PBE+U predicts that monoclinic NaNi$_2$P$_2$O$_8$ [P2$_1$/c, monoclinic] has a total magnetic moment per atom of 0.2 Bohr magnetons per atom.

r2SCAN+D3(BJ) gives orthorhombic MgGeN$_2$ an average electron effective mass of 0.26 m0.